Calculated properties

At the ωB97M-V/SMD//B3LYP-D4 with no outer waters level, aqueous-phase [Co(C₇H₃NO₄)(H₂O)₃] (distorted octahedral, quartet, ligand bound by 2 carboxyl O and 1 ring N; ligand, in any protonation state: dipicolinate) shows an IAO net charge q(Co) of 1.41 e, an intrinsic atomic orbital charge on the dipicolinate ligand of -1.66 e, a mean IAO fragment charge per aquo ligand of 0.08 e, an IAO partial charge of the most positively charged hydrogen atom of 0.437 e and a Co spin population of 2.77.
At the ωB97M-V/SMD//B3LYP-D4 with no outer waters level, aqueous [Co(C4H3O6)(H2O)3] (octahedral, singlet, ligand bound by 1 alcohol O and 2 carboxyl O, protonated at alcohol O; ligand, in any protonation state: L-tartrate) shows an IAO net charge q(Co) of 1.44 e, a q_IAO(L-tartrate) of -1.95 e, a mean IAO fragment charge per aquo ligand of 0.17 e and an IAO partial charge of the most positively charged hydrogen atom of 0.444 e.